r2SCAN+rVV10 predicts that hexagonal Mg(0001) on a cubic AuZn(110) substrate has a work of separation per unit area of 2.08 J/m², a d_min (film–substrate) of 2.61 Å and a work function of Mg minus that of AuZn of -1.17 eV.

r2SCAN+rVV10 predicts that WC-type MoP(101̄1) on a fcc Au(111) substrate, fit 4 has a work of separation per unit area of 2.56 J/m², a d_min (film–substrate) of 2.49 Å and a work function of MoP minus that of Au of -0.937 eV.

r2SCAN+rVV10 gives tetragonal Ti₅Si₄(001) on an orthorhombic SrSn(111) substrate, fit 2 a work of separation per unit area of 1.56 J/m², a d_min (film–substrate) of 2.62 Å and a work function of Ti₅Si₄ minus that of SrSn of 0.0726 eV.

r2SCAN+rVV10 predicts that P-3m1 HfS2(0001) on C2/m AlNbO4(001) has a work of separation per unit area of 0.314 J/m², a d_min (film–substrate) of 3.08 Å and an interface dipole (ID) of -0.134 eV.

r2SCAN+rVV10 predicts that tetragonal SrGa₄(112) on a cubic ScAl₃(100) substrate has a work of separation per unit area of 1.74 J/m², a d_min (film–substrate) of 2.59 Å and a work function of SrGa₄ minus that of ScAl₃ of -0.618 eV.

r2SCAN+rVV10 gives P63/mmc Tm(0001) on Fm-3m HoTe(100) a work of separation per unit area of 1.75 J/m², a d_min (film–substrate) of 3.06 Å and a work function of Tm minus that of HoTe of 0.0674 eV.

r2SCAN+rVV10 predicts that Fm-3m CaO(100) on P-6m2 GaSe(0001) has a work of separation per unit area of 0.352 J/m², a d_min (film–substrate) of 3.24 Å and an interface dipole (ID) of -0.0936 eV.

r2SCAN+rVV10 gives cubic CaTe(100) on a cubic ScPtSb(100) substrate a work of separation per unit area of 1.40 J/m², a d_min (film–substrate) of 2.89 Å and an interface dipole (ID) of -1.11 eV.